First-principles data

BaGe4O9 (space group P321) by DFT (r2SCAN) -> calculated smallest direct gap 4.04 eV